Computed values

F2 adsorbed on the clean β-Si3N4(0001) surface, coverage 0.67 per nm², reacted: split into 2 × F (on Si), 1 F-F bond opened by HSE06-D3//r2SCAN+rVV10 (remark: not checked against measurements; its spin isn't that in which it was relaxed; the surface is metastable, as it has a lower form) → reactive chemisorption energy, gas-phase reference (negative = exothermic) -8.54 eV
HNMe2 adsorbed on α-quartz SiO2(10-10) with 7.6 vicinal silanols per nm², coverage 0.76 per nm², reacted: C2H8N (with H from the surface, unbound) by rev-vdW-DF2//r2SCAN+rVV10 (remark: the same calculation in r2SCAN+rVV10 missed its lab check; other products may be lower) → reactive chemisorption energy, gas-phase reference (negative = exothermic) -1.02 eV
ZnEt2 adsorbed on Ge(111), with one Cl on each top Ge atom, coverage 0.80 per nm², reacted: split into ZnC2H5Cl (with Cl from the surface, unbound) and C2H5 (on Ge), 1 Zn-C bond opened by r2SCAN+rVV10 (remark: not checked against measurements; other products may be lower) → reactive chemisorption energy, gas-phase reference (negative = exothermic) -1.54 eV
SiH2Cl2 on fluorinated rutile GeO2(110) (5.6 terminal F and 5.6 bridging F per nm²), coverage 0.93 per nm², reacted: split into SiHFCl2 (with F from the surface, unbound) and H (on Ge), 1 Si-H bond opened by RPBE-D3//r2SCAN+rVV10 (remark: not checked against measurements; depends on the slab's thickness; other products may be lower) → reactive chemisorption energy, gas-phase reference (negative = exothermic) -1.20 eV
AlEt3 adsorbed on hydroxylated wurtzite ZnO(0001), with 5.6 bridging OH per nm², coverage 0.92 per nm², reacted: split into AlC4H10 (on O) and C2H5 (on Zn), 1 Al-C bond opened by HSE06-D3//r2SCAN+rVV10 (remark: not checked against measurements; the slab has an unscreened polarization field; counts from the monomer, though the vapour can be largely dimers; other products may be lower) → reactive chemisorption energy, gas-phase reference (negative = exothermic) -3.67 eV
Hf(NEtMe)4 adsorbed on bare TiN(111), ending in Ti, coverage 0.68 per nm², reacted: split into HfC12H29N4 (on Ti) and 3 × H (on Ti), 4 C-H bonds opened and 1 Hf-H bond formed by r2SCAN+rVV10 (remark: this method missed its lab check; the slab's magnetism is unchecked; the slab's magnetism is probably much exaggerated; other products may be lower) → reactive chemisorption energy, gas-phase reference (negative = exothermic) -8.70 eV
H2O2 on the bare Y2O3(111) surface, bixbyite structure, coverage 0.52 per nm², reacted: split into O2H (on Y) and H (on O), 1 O-H bond opened by r2SCAN+rVV10 (remark: other products may be lower) → reactive chemisorption energy, gas-phase reference (negative = exothermic) -2.91 eV
CF2 on the clean TiO2-terminated tetragonal SrTiO3(001) surface, coverage 0.83 per nm², reacted: split into CF (on O and Ti) and F (on Sr and Ti), 1 C-F bond opened by rev-vdW-DF2//r2SCAN+rVV10 (remark: not checked against measurements; the real surface's reconstruction is left out; other products may be lower) → reactive chemisorption energy, gas-phase reference (negative = exothermic) -3.35 eV
NF3 adsorbate on a clean MgO(100) substrate, coverage 0.71 per nm², reacted: split into NF (on Mg and O) and 2 × F (on Mg), 2 F-N bonds opened by HSE06-D3//r2SCAN+rVV10 (remark: not checked against measurements; other products may be lower) → reactive chemisorption energy, gas-phase reference (negative = exothermic) -1.15 eV
HBr adsorbate on a clean GaP(110) substrate, coverage 0.80 per nm², reacted: split into Br (on Ga) and H (on P), 1 Br-H bond opened by rev-vdW-DF2//r2SCAN+rVV10 (remark: the same calculation in r2SCAN+rVV10 missed its lab check; other products may be lower) → reactive chemisorption energy, gas-phase reference (negative = exothermic) -1.55 eV
OH on GaN(0001) with one in four top Ga atoms left bare and the other three H-capped, coverage 0.95 per nm², reacted: OH2 (with H from the surface, on Ga) by HSE06-D3//r2SCAN+rVV10 (remark: not checked against measurements; the slab has an unscreened polarization field; other products may be lower) → reactive chemisorption energy, gas-phase reference (negative = exothermic) -3.03 eV
SiMe3(NHSiMe3) adsorbed on fluorinated rutile TiO2(110), with 5.2 terminal F and 5.2 bridging F per nm², coverage 0.87 per nm², reacted: Si2C6H19NF (with F from the surface, unbound), 1 Si-C bond opened and 1 C-N bond formed by HSE06-D3//r2SCAN+rVV10 (remark: not checked against measurements; electrons probably enter the slab's conduction band, so it's sensitive to the cell and method; depends on the slab's thickness; the surface is metastable, as it has a lower form; other products may be lower) → reactive chemisorption energy, gas-phase reference (negative = exothermic) -2.02 eV
hexafluorobutadiene adsorbed on aminated monoclinic HfO2(001), with 3.8 bridging NH2 and 3.8 bridging OH per nm², coverage 0.95 per nm², reacted: split into C4F5 (on O) and F (on Hf), 1 C-F bond opened by r2SCAN+rVV10 (remark: not checked against measurements; the surface is metastable, as it has a lower form; other products may be lower) → reactive chemisorption energy, gas-phase reference (negative = exothermic) -2.18 eV
CF3COOH adsorbed at the bare (-111) face of monoclinic ZrO2, coverage 0.75 per nm², reacted: split into C2O2F3 (on Zr) and H (on O), 1 O-H bond opened by r2SCAN+rVV10 (remark: not checked against measurements; other products may be lower) → reactive chemisorption energy, gas-phase reference (negative = exothermic) -2.93 eV
ZrCp(NMe2)3 adsorbed on W(110), with half a layer of O in threefold hollows (2×1), coverage 0.88 per nm², reacted: split into ZrC9H17N2 (on O) and C2H6N (on W), 1 Zr-N and 1 C-H bonds opened and 1 N-H bond formed by r2SCAN+rVV10 (remark: not checked against measurements; other products may be lower) → reactive chemisorption energy, gas-phase reference (negative = exothermic) -2.99 eV
HBr adsorbed on Pt(111), with a quarter layer of O in fcc hollows (2×2), coverage 0.94 per nm², reacted: split into Br (on Pt) and H (on O), 1 Br-H bond opened by r2SCAN+rVV10 (remark: not checked against measurements; other products may be lower) → reactive chemisorption energy, gas-phase reference (negative = exothermic) -1.32 eV
SiH(NMe2)3 adsorbed on hydroxylated rutile SnO2(110), with 4.7 terminal OH and 4.7 bridging OH per nm², coverage 0.78 per nm², reacted: its Si on 1 O, rearranged, and in the adsorbate 1 Si-H bond opened and 1 N-H bond formed by r2SCAN+rVV10 (remark: not checked against measurements; electrons probably enter the slab's conduction band, so it's sensitive to the cell and method; depends on the slab's thickness; other products may be lower) → reactive chemisorption energy, gas-phase reference (negative = exothermic) -1.21 eV
PH3 on the bare (11-20) face of 4H-SiC, coverage 0.93 per nm², reacted: split into PH2 (on C) and H (on Si), 1 P-H bond opened by r2SCAN+rVV10 (remark: this method missed its lab check; other products may be lower) → reactive chemisorption energy, gas-phase reference (negative = exothermic) -2.64 eV
AsH3 on clean Pd(111), coverage 0.95 per nm², reacted: split into As (on Pd) and 3 × H (on Pd), 3 As-H bonds opened by rev-vdW-DF2 (remark: the same calculation in r2SCAN+rVV10 missed its lab check; other products may be lower) → reactive chemisorption energy, gas-phase reference (negative = exothermic) -3.99 eV
N2O on Si0.5Ge0.5(100)-(2×1):Cl, one Cl on every dimer atom, coverage 0.82 per nm², reacted: split into N2 (unbound) and O (on Si), 1 N-O bond opened by ωB97M-V//r2SCAN+rVV10 (remark: not checked against measurements; one random arrangement of the alloy; other products may be lower) → reactive chemisorption energy, gas-phase reference (negative = exothermic) -4.91 eV
Si(OEt)4 adsorbed on bare Ta(110), coverage 0.81 per nm², reacted: split into SiC6H15O3 (on Ta) and C2H5O (on Ta), 1 Si-O bond opened by vdW-DF2 (remark: the same calculation in r2SCAN+rVV10 missed its lab check; other products may be lower) → reactive chemisorption energy, gas-phase reference (negative = exothermic) -2.83 eV
SiH2Cl2 adsorbed on bare monoclinic WO3(001), coverage 0.92 per nm², reacted: split into SiHCl2 (on O) and OH (with O from the surface, unbound), 1 Si-H bond opened by RPBE-D3//r2SCAN+rVV10 (remark: not checked against measurements; other products may be lower) → reactive chemisorption energy, gas-phase reference (negative = exothermic) -1.35 eV